{"compound": "Cd2OS", "space_group": "I-42d, tetragonal", "method": "DD-r²SCANH with spin-orbit coupling", "computed bandgap energy [eV]": 1.67}